First-principles data

[r2SCAN] Pd4CuAl in C2/m, #12: colour CIELAB (L*) = 82, colour CIELAB (a*) = 0.00, colour CIELAB (b*) = 7, colour CIELAB (C*) = 7
[r2SCAN] MoMn5 in F-43m: colour CIELAB (L*) = 84, colour CIELAB (a*) = 1, colour CIELAB (b*) = 3, colour CIELAB (C*) = 3
[r2SCAN] ScCu2Si3 in C2/m, #12: colour CIELAB (L*) = 79, colour CIELAB (a*) = 1, colour CIELAB (b*) = -1, colour CIELAB (C*) = 2
[r2SCAN] La2ScIr4Ga3 in P-4m2, #115: colour CIELAB (L*) = 76, colour CIELAB (a*) = 1, colour CIELAB (b*) = -1, colour CIELAB (C*) = 1
[r2SCAN] NbV5Mo2 in I4/mmm, #139: colour CIELAB (L*) = 81, colour CIELAB (a*) = -1, colour CIELAB (b*) = 4, colour CIELAB (C*) = 4
[r2SCAN] V3AsN in Cmcm, #63: colour CIELAB (L*) = 79, colour CIELAB (a*) = -1, colour CIELAB (b*) = 3, colour CIELAB (C*) = 3
[r2SCAN] Sr2Zn3Ga5 in P-4m2, #115: colour CIELAB (L*) = 81, colour CIELAB (a*) = 1, colour CIELAB (b*) = 1, colour CIELAB (C*) = 2
[r2SCAN] ZrTi4Zn in P4/mmm, #123: colour CIELAB (L*) = 79, colour CIELAB (a*) = 2, colour CIELAB (b*) = 6, colour CIELAB (C*) = 6
[r2SCAN] Ni9Ga2Te in P4/mmm, #123: colour CIELAB (L*) = 85, colour CIELAB (a*) = -2, colour CIELAB (b*) = 8, colour CIELAB (C*) = 8
[r2SCAN] Pt2Cu5 in C2/m, #12: colour CIELAB (L*) = 83, colour CIELAB (a*) = 0.00, colour CIELAB (b*) = 5, colour CIELAB (C*) = 5
[r2SCAN] Ag2Au5Ga in Pbam, #55: colour CIELAB (L*) = 89, colour CIELAB (a*) = 0.00, colour CIELAB (b*) = 11, colour CIELAB (C*) = 11
[r2SCAN] La3Pd3Pt in Imm2, #44: colour CIELAB (L*) = 75, colour CIELAB (a*) = -1, colour CIELAB (b*) = -1, colour CIELAB (C*) = 1
[r2SCAN] Mg4RhGa in I4/mcm, #140: colour CIELAB (L*) = 86, colour CIELAB (a*) = -2, colour CIELAB (b*) = 11, colour CIELAB (C*) = 11
[r2SCAN] ScIr6Al5 in Immm, #71: colour CIELAB (L*) = 72, colour CIELAB (a*) = 0.00, colour CIELAB (b*) = 2, colour CIELAB (C*) = 2
[r2SCAN] CaZn9Al2 in I4_1/amd, #141: colour CIELAB (L*) = 89, colour CIELAB (a*) = 0.00, colour CIELAB (b*) = -1, colour CIELAB (C*) = 1
[r2SCAN] Cu2O3 in Cmmm: colour CIELAB (L*) = 72, colour CIELAB (a*) = -1, colour CIELAB (b*) = -1, colour CIELAB (C*) = 2